{"formula": "hexagonal manganese selenide", "sg": "P63/mmc", "case": "uniaxial [0001] strain of +1%, laterally clamped", "xc": "GGA-PBEsol", "mean nearest-neighbour distance [Å]": 2.616, "shortest center-to-vertex distance in the Se coordination polyhedron [Å]": 2.616, "longest Se bond length in the first coordination shell [Å]": 2.616}
{"formula": "wurtzite SiGe", "sg": "P63mc", "case": "-2.25% uniaxial strain along [1-100], other dimensions held", "xc": "GGA-PBEsol", "mean nearest-neighbour distance [Å]": 2.364, "shortest center-to-vertex distance in the Si coordination polyhedron [Å]": 2.364, "longest Si bond length in the first coordination shell [Å]": 2.399}
{"formula": "trigonal ZnMgO2", "sg": "P3m1", "case": "(0001) biaxial strain, ε∥ = +1.5%, ε⊥ = 0", "xc": "GGA-PBEsol", "mean nearest-neighbour distance [Å]": 1.994, "shortest center-to-vertex distance in the Mg coordination polyhedron [Å]": 1.988, "longest Mg bond length in the first coordination shell [Å]": 2.009}
{"formula": "cubic SiGe7", "sg": "P-43m", "case": "(110) biaxial strain, ε∥ = +2%, ε⊥ = 0", "xc": "GGA-PBEsol", "mean nearest-neighbour distance [Å]": 2.462, "shortest center-to-vertex distance in the Si coordination polyhedron [Å]": 2.444, "longest Si bond length in the first coordination shell [Å]": 2.460}
{"formula": "rhombohedral HfFe2ZnO6", "sg": "R3", "case": "under +0.75% shear between [0001] and [11-20]", "xc": "GGA-PBE", "mean nearest-neighbour distance [Å]": 1.970, "shortest center-to-vertex distance in the O coordination polyhedron [Å]": 1.947, "longest O bond length in the first coordination shell [Å]": 2.269}
{"formula": "trigonal AgKBr2", "sg": "P-3m1", "case": "(0001) biaxial strain, ε∥ = +1.5%, ε⊥ = 0", "xc": "GGA-PBEsol", "mean nearest-neighbour distance [Å]": 2.989, "shortest center-to-vertex distance in the K coordination polyhedron [Å]": 3.267, "longest K bond length in the first coordination shell [Å]": 3.617}
{"formula": "trigonal WVS3Se", "sg": "P3m1", "case": "using the TaWS3Se cell parameters", "xc": "PBE+D3(BJ)", "mean nearest-neighbour distance [Å]": 2.415, "avg. NN distance at the V site (6 neighbors) [Å]": 2.425}
{"formula": "trigonal PtNa2GeO4", "sg": "P-3m1", "case": "using the Na2NiGeO4 cell parameters", "xc": "GGA-PBEsol", "mean nearest-neighbour distance [Å]": 2.050, "avg. NN distance at the Pt site (6 neighbors) [Å]": 2.045}